HSE06 gives the strontium hafnium platinum oxide Sr2HfPtO6 (C2/m) a lattice constant a of 9.796 Å, a lattice constant b of 5.648 Å, a lattice constant c of 5.698 Å, a density of 8.338 g/cm³, a mean distance to the nearest neighbour of 2.112 Å and a β of the conventional cell of 125.4 °.
MACE-MPA-0 (machine-learned potential) predicts that the Y-Hf-Al compound YHf2Al4 (I4/mmm) (-1.6% biaxial strain in the (001) plane) has an energy relative to the unstrained cell of 6.560 meV/atom and a mean in-plane stress, positive in tension of -3.415 GPa.
PET-OMat-S (machine-learned potential) predicts that the Pt-Ni-Al compound Pt2NiAl3 (R3m) has an elastic constant C44 of 26.25 GPa, a Poisson's ratio (Hill average) of 0.425, a longitudinal speed of sound in a polycrystal of 4.281 km/s, a transverse speed of sound in a polycrystal of 1.544 km/s and an elastic Debye temperature of 203.8 K.
r2SCAN+D3(BJ) gives C19H14F6N2 (P-1) (at 1.5 GPa) (remark: doubtful: the cell isn't fully relaxed) a computed band gap of 1.82 eV.
optB88-vdW predicts that PdHF6 (C2/m) (+0.75% biaxial strain in the (001) plane) has an energy relative to the unstrained cell of 0.242 meV/atom and a mean in-plane stress, positive in tension of 0.416 GPa.
r2SCAN predicts that the vanadium tungsten germanide VWGe4 (C2/m) (-2.4% biaxial strain in the (100) plane) has a longest distance from V to its first shell of neighbours of 2.814 Å and a strain normal to the (100) plane of 1.262 %.
PBEsol gives Mo15Sn2Se19 (R-3c) (-2% biaxial strain in the (0001) plane) a lowest optical phonon at the zone centre (negative if imaginary) of 29.27 cm⁻¹.
PBEsol predicts that In2Si2O7 (C2/m) (-1% uniaxial strain along [001]) has a longest distance from Si to its first shell of neighbours of 1.644 Å and a mean transverse strain of 0.353 %.
r2SCAN gives CoRhAl (F-43m) a density of 6.627 g/cm³, a mean distance to the nearest neighbour of 2.486 Å, a lattice constant a of 5.741 Å and a mean distance from the Rh site to its 8 nearest neighbours of 2.486 Å.
vdW-DF3-opt2 gives the calcium zirconium nitride CaZrN2 (R-3m) a shear modulus (Hill average) of 131.1 GPa, a Young's modulus (Hill average) of 313.5 GPa, an elastic constant C11 of 370.2 GPa, an elastic constant C12 of 85.79 GPa and an elastic constant C13 of 74.98 GPa.
r2SCAN predicts that Ta5Al (C2/m) has a volume of 17.8 Å³ per atom.
r2SCAN+D3(BJ) predicts that C12H12N2Te2 (P-1) (at 4 GPa) has a hole mass (harmonic mean over directions) of 0.830 m_e.
WC gives the barium cadmium hydride Ba2CdH6 (I4/mmm) an energy of formation of -0.50 eV per atom.
HSE06+D3 gives C2N2 (Pbca) (at 1 GPa) a computed smallest direct gap of 6.004 eV and a hole mass (harmonic mean over directions) of 2.933 m_e.
PBEsol predicts that Pt2K4Te3Se (Cm) (+1.6% biaxial strain in the (100) plane) has an energy relative to the unstrained cell of 2.973 meV/atom and a mean in-plane stress, positive in tension of 0.982 GPa.
SCAN gives Al4InPAs4 (R3m) a hole mass (harmonic mean over directions) of 0.277 m_e.